Simulation summary

r2SCAN run on CaMgHgPb (space group No. 216) finished: formation energy = -0.45 eV atom⁻¹
r2SCAN + spin-orbit coupling run on Sc₂Fe (space group No. 139) finished: m_orb(Fe) for M ∥ [1 −1 0] = 0.011 μ_B, m_orb(Fe) for M ∥ c = 0.007 μ_B
DD-RSH-CAM run on C54 RuAl₂, C at the Al position (C(Al)) (remark: further charges may be stable) finished: (-/2-) charge transition level above the VBM = 0.13 eV, (-/2-) charge transition level below the CBM = 0.24 eV
r2SCAN run on LaIr₂Zn₂ (space group No. 123) finished: size of the Ir NMR quadrupolar coupling CQ = 570 MHz, frequency of the uppermost Ir NQR line = 285 MHz
r2SCAN + spin-orbit coupling run on WCrRh₆ (space group No. 123) finished: MAE density = -0.64 MJ/m³, anisotropy energy E_ani = -0.44 meV per magnetic atom
HSE06 + spin-orbit coupling run on Sc4OsCl4 (space group C2/c), electrons finished: peak τ-scaled power factor σS²/τ at 300 K = 13 ×10¹⁰ W/(m K² s), peak τ-scaled power factor σS²/τ at 600 K = 15 ×10¹⁰ W/(m K² s), peak τ-scaled power factor σS²/τ at 900 K = 15 ×10¹⁰ W/(m K² s)
r2SCAN+rVV10 shifted to the HSE06 gap run on C₁₉H₁₆ClNO (space group No. 2) finished: Abbe number Vd = 5.7
r2SCAN with HSE06 band edges run on orthorhombic SrSnO₃ (space group No. 62), Al at the Sn position (Al(Sn)), Δμ at the growth limit of lowest defect ΔHf finished: charge-state 0 formation energy (EF at the VB maximum) = 1.80 eV
GW (G₀W₀@r2SCAN) run on CuGaTeS (space group Cc) finished: calculated bandgap = 1.62 eV
r2SCAN run on Zr₃IrPtAuZn₃ (space group No. 174) finished: size of the Au NMR quadrupolar coupling CQ = 277 MHz, frequency of the uppermost Au NQR line = 138 MHz
HSE06 run on rhombohedral perovskite LaAlO₃, N at the O position neighboring Si at the Al position (N(O)–Si(Al)) (remark: N_O–Si_Al(+5) may not be converged) finished: binding energy for Fermi level at the valence band maximum (positive if bound) = -0.22 eV
r2SCAN + spin-orbit coupling run on MgFe₃Pd₁₂ (space group No. 123) finished: MAE density = -0.19 MJ/m³, anisotropy energy E_ani = -0.094 meV per magnetic atom
r2SCAN+rVV10 run on NbI₃ (space group No. 15) finished: B0 = 14 GPa
r2SCAN run on FeCo₂Ga₄ (space group No. 139) finished: lowest volume plasmon energy Ep = 16.35 eV, localised surface plasmon Q factor (−ε1/ε2) for 633 nm light = 0.11
HSE06 + spin-orbit coupling run on Cs₃OCl (space group No. 62), free carriers (electrons) finished: peak τ-scaled power factor σS²/τ at 900 K = 14 ×10¹⁰ W/(m K² s)
r2SCAN with HSE06 band edges run on Mg6CdZnO8 (space group P4/mmm), V on Mg's site, site 1b at 0 0 0.5, in the growth that favours it most finished: defect formation energy E^f for a mid-gap Fermi level = 1.01 eV
r2SCAN shifted to the HSE06 gap run on hexagonal Li2O2 (space group P63/mmc) finished: direct optical absorption onset E_onset at 10 μm⁻¹ = 5.50 eV
r2SCAN with HSE06 band edges run on Ca₂MgWO₆ (space group No. 14), Mg-on-W antisite defect (Mg(W)), Δμ at the growth limit of lowest defect ΔHf (remark: further charges may be stable) finished: charge-state 0 formation energy (EF at the VB maximum) = 6.68 eV, charge-state -1 formation energy (EF at the VB maximum) = 8.21 eV, charge-state -2 formation energy (EF at the VB maximum) = 10.24 eV, charge-state -3 formation energy (EF at the VB maximum) = 12.29 eV, charge-state -4 formation energy (EF at the VB maximum) = 15.23 eV
r2SCAN with HSE06 band edges run on MgHf₂O₅ (space group No. 63), Nb at the Hf position (Nb(Hf)) finished: emission linewidth at 300 K for hole capture by the 0 charge state = 0.72 eV
r2SCAN with HSE06 band edges run on BaZnO₂ (space group No. 152), Al at the Zn position (Al(Zn)) (remark: further charges may be stable) finished: (+/0) charge transition level above the VBM = 3.91 eV
r2SCAN run on Ni₂MnAl (space group No. 139) finished: B/G = 2.14
r2SCAN+rVV10 run on C₂₄H₁₆HgMn₂N₄S₆Sb₂ (space group No. 2) finished: zz component of the Hg electric-field-gradient tensor in its principal axis system = -66.5 ×10²¹ V/m², asymmetry parameter of the electric field gradient at Hg = 0.11
r2SCAN run on La₃Ir₂Pt₂Ge₄ (space group No. 71), 193Ir Mössbauer resonance finished: Ir quadrupole splitting = 0.48 mm/s, zz component of the Ir electric-field-gradient tensor in its principal axis system = 2.69 ×10²¹ V/m², asymmetry parameter of the electric field gradient at Ir = 0.97
r2SCAN+rVV10 run on GeSe/SnSe₂ van der Waals heterostructure (remark: unreliable, as it has next to no gap) finished: interface dipole potential step = -0.564 eV
r2SCAN + spin-orbit coupling run on CoNiRh4Ga2 (space group P4/mmm) finished: MAE density = 0.30 MJ/m³, anisotropy energy E_ani = 0.099 meV per magnetic atom, anisotropy field Ba = 1.4 T, κ (magnetic hardness) = 1.10, upper bound on (BH)_max = 62 kJ/m³
r2SCAN+rVV10 with HSE06 band edges run on CaAl2Si2-type BaMg₂As₂ (space group No. 164), vacant Ba site (Va(Ba)) (remark: further charges may be stable) finished: lattice relaxation energy for electron capture by the -1 charge state = 0.32 eV, avg. phonon energy (e⁻ capture at q = -1) = 26 meV, lower limit on the Huang–Rhys factor for electron capture by a center of charge -1 = 12.4, classical electron capture barrier ΔEb (initial charge -1) = 0.55 eV, PL peak position for radiative electron capture by the -1 charge state = 0.84 eV, emission FWHM at 300 K for electron capture in charge state -1 = 0.31 eV
r2SCAN+rVV10 and r2SCAN run on WMoS₄ (space group No. 164) finished: hole polaron coupling constant (Froehlich alpha) = 0.007, polaronic binding energy of a hole = 0.34 meV, hole effective mass including the polaron correction = 0.89 m_e
r2SCAN run on SrGe₃S₄ (space group No. 6) finished: √⟨u_a²⟩ of Sr at 298 K = 0.100 angstrom, b-axis RMS displacement of Sr at 298 K = 0.086 angstrom, root-mean-square displacement of strontium along the c axis at 298 K = 0.118 angstrom, √⟨u_a²⟩ of Ge at 298 K = 0.120 angstrom, b-axis RMS displacement of Ge at 298 K = 0.115 angstrom, root-mean-square displacement of germanium along the c axis at 298 K = 0.116 angstrom
r2SCAN run on KIr(HF₂)F₄ (space group No. 1), 193Ir Mössbauer resonance finished: Ir quadrupole splitting = -2.49 mm/s, zz component of the Ir electric-field-gradient tensor in its principal axis system = -15.7 ×10²¹ V/m², asymmetry parameter of the electric field gradient at Ir = 0.40
r2SCAN + spin-orbit coupling run on Ni₂CoGa (space group No. 139) finished: m_orb(Ni) for M ∥ c = 0.020 μ_B, m_orb(Ga) for M ∥ c = -0.002 μ_B, Ga orbital moment for magnetization along the a axis = 0.000 μ_B
r2SCAN with HSE06 band edges run on Tb₃Cu₃Sb₄ (space group No. 220), Gd at the Tb position (Gd(Tb)), Δμ at the growth limit of lowest defect ΔHf finished: defect formation energy E^f for a mid-gap Fermi level = -0.01 eV
r2SCAN+rVV10 run on Rb3AuS2 (space group R-3c), 197Au Mössbauer spectrum finished: Au quadrupole splitting = -6.45 mm/s, zz component of the Au electric-field-gradient tensor in its principal axis system = -60.8 ×10²¹ V/m², asymmetry parameter of the electric field gradient at Au = 0.00